First-principles data

Pb5S2Se2Te (100) surface in I4mm, 8.6 Å thick film by PET-OMAD-S (machine-learned potential) -> surface energy 0.28 J/m²